Computed values

SrCrO(AsO4) in C2/c was studied in r2SCAN+U shifted to the HSE06 gap, where its static index of refraction (electronic only) equals 1.89, its electronic part of the relative permittivity (εel) equals 3.58, its refractive index at 589 nm equals 1.93, its long-wavelength birefringence equals 0.155, its optical anisotropy Δn (589 nm) equals 0.171 and its Abbe value equals 29.
cubic IrNaK2F6 in Fm-3m was studied in r2SCAN shifted to the HSE06 gap, where its static index of refraction (electronic only) equals 1.50, its electronic part of the relative permittivity (εel) equals 2.26, its refractive index at 589 nm equals 1.51, its Abbe value equals 78, its optical absorption edge at 1 μm⁻¹ (direct transitions only) equals 5.09 eV and its calculated absorption edge offset above Eg equals 0.45 eV.